Calculated properties

According to optB88-vdW//r2SCAN+rVV10, tricarbonyl(2,3-dimethylbutadiene)ruthenium adsorbed on Si(100)-(2×1), with one NH2 and one H on each dimer, and every NH2 on the same side of the row (1.18 nm² cell) (remark: not checked against measurements) has a molecular adsorption energy, E(surface + molecule) − E(surface) − E(molecule) of -0.77 eV.
At the optB88-vdW//r2SCAN+rVV10 level, WCl5 adsorbed on pristine Mo(110) (1.12 nm² cell) (remark: not checked against measurements) shows a molecular adsorption energy, E(surface + molecule) − E(surface) − E(molecule) of -5.56 eV.
According to optB88-vdW//r2SCAN+rVV10, tetrakis(dimethylamido)hafnium adsorbed on a full inhibitor layer of pinacolborane (bound by HBpin + H* → BC6H12O2* + H2; 1.7 per nm²) on amorphous Si3N4 with 4.3 NH2 and 4.3 NH per nm² (1.16 nm² cell) (remark: not checked against measurements; one patch of a glass that a learned potential made; the slab has a lower form) has a molecular adsorption energy, E(surface + molecule) − E(surface) − E(molecule) of -1.18 eV.
At the r2SCAN+rVV10 level, tricarbonyl(trimethylenemethane)ruthenium adsorbed on a full inhibitor layer of diethyl sulfide (bound by Et2S → C2H5S* + C2H5*; 2.2 per nm²), less one molecule per cell, on bare TiN(100) (1.78 nm² cell) (remark: not checked against measurements) shows a molecular adsorption energy, E(surface + molecule) − E(surface) − E(molecule) of -1.13 eV.
According to r2SCAN+rVV10, bis(ethylcyclopentadienyl)ruthenium adsorbed on dimerized Ge(100)-(2×1) surface saturated with one H atom per dimer atom (1.28 nm² cell) (remark: not checked against measurements) has a molecular adsorption energy, E(surface + molecule) − E(surface) − E(molecule) of -0.66 eV.
At the r2SCAN+rVV10 level, HfCl4 adsorbed on a full inhibitor layer of (dimethylamino)trimethylsilane (bound by SiMe3(NMe2) → SiC5H14N* + ½ H2; 1.9 per nm²) on bare Cu(110) (1.08 nm² cell) (remark: not checked against measurements) shows a molecular adsorption energy, E(surface + molecule) − E(surface) − E(molecule) of -1.19 eV.
According to optB88-vdW//r2SCAN+rVV10, tetrakis(dimethylamido)molybdenum adsorbed on disordered RuO₂ layer on Ru(0001), with 3.8 OH per nm² (a model of ruthenium's native oxide) (1.57 nm² cell) (remark: not checked against measurements; includes a change of the surface's moments; includes a rearrangement of the surface; its electronic state is in doubt; one patch of a glass that a learned potential made) has a molecular adsorption energy, E(surface + molecule) − E(surface) − E(molecule) of -3.50 eV.
According to rev-vdW-DF2//r2SCAN+rVV10, HfCl4 adsorbed on a full inhibitor layer of aniline (bound by aniline → C6H6N* + ½ H2; 3.3 per nm²) on bare Ru(10-10) (0.92 nm² cell) (remark: not checked against measurements; its electronic state is in doubt; r2SCAN+rVV10's magnetism here may be an artefact) has a molecular adsorption energy, E(surface + molecule) − E(surface) − E(molecule) of -0.65 eV.